Computed values

Compound; Space group; Theory; Remark; Result
Sn₄PbGe₅; #160; r²SCAN; -; formation energy per atom 0.11 eV per atom
Cr3FeSi4; R3; PBE; doubtful; maximum local spin moment 0.856 μB